DFT results

| Crystal | Case | Theory | Remark | Result |
|---|---|---|---|---|
| hydroxylated anatase TiO2(001), with 4.7 terminal OH per nm² | Ti atom (in C4H13N2OTi; bonded to 2 N and O, and to 2 O of the surface) of the adsorbed product of the step O-Ti(NMe2)3* + H2O → O-Ti(NMe2)2(OH)* + HNMe2 (earlier: Ti(NMe2)4 binds at O-H and loses NMe2 as HNMe2), coverage 0.78 per nm² | r²SCAN ΔSCF on r²SCAN+rVV10 geometries | its lab check passed, but had no case like this; the real surface's full reconstruction is left out; the product may have lower forms; less sure for a transition metal in a compound | Ti 2p3/2 CLS relative to the substrate component -1.75 eV; Ti 2p3/2 BE shift from the substrate line (initial-state part only) -2.04 eV; relaxation contribution to the Ti 2p3/2 chemical shift with respect to the substrate peak 0.29 eV |
| bare TiN(100) | surface Ti atom (bonded to 5 N, and to N of the adsorbate; 0.1 Å below the adsorbate-free surface's top heavy atom) beside intact adsorbed aniline, coverage 0.86 per nm² | PBEsol ΔSCF on r²SCAN+rVV10 geometries | its lab check passed, but had no case like this | Ti 2p3/2 CLS relative to the substrate component 0.07 eV |
| bare C54-TiSi2(001) | surface Ti atom (bonded to 7 Si, and to F of the adsorbate; 0.2 Å above the adsorbate-free surface's top heavy atom; one of 2 alike) beside reacted XeF2 (split into Xe (on Ti) and 2 × F (on Ti)), coverage 0.64 per nm² | RPBE ΔSCF on r²SCAN+rVV10 geometries | its lab check passed, but had no case like this; the thin slab distorts; the surface is metastable, as it has a lower form; other products may be lower | Ti 2p3/2 CLS relative to the substrate component 1.06 eV |